According to r²SCAN+D3(BJ), a freestanding sheet of ordered Sn₀.₅Ge₀.₅Se₂ (space group P2/m) (1L) has a cleavage energy of 0.31 J/m².
At the GGA-PBEsol level, the (010) surface of Ta2TiVC4 (space group C2/m) (6.1 Å film) shows a work function of 4.24 eV.
At the PBEsol+D3(BJ) level, the (10-10) surface of AuZn (space group P63/mmc) (10.5 Å film) shows a work function of 4.27 eV.
According to r²SCAN, the (111) fluorite CdF₂ surface (space group Fm3̄m) (12.5 Å thick film) has a surface energy of 0.48 J/m².
According to r²SCAN, a magnesium-for-indium substitution (Mg_In) (site 2 of 5) in ordered InAs₀.₄Sb₀.₆ (space group R3m) (Mg doping level: 20%) (remark: doubtful) has a density of states within about 0.4 eV of the Fermi level of 0.309 states/eV per atom.
At the GGA-PBEsol level, the (112̄0) TiSiC₂ surface (space group P6₃mc) (4.8 Å thick film) shows a calculated band gap of 0.16 eV.
At the PW91 level, the (100) beta-Ga₂O₃ surface (17.9 Å thick film) shows an ionization potential of 7.10 eV.
At the revPBE+SOC level, ordered Hf₀.₅Ti₀.₅N (space group P4/nmm) shows a density of states within about 0.4 eV of the Fermi level of 0.378 states/eV per atom.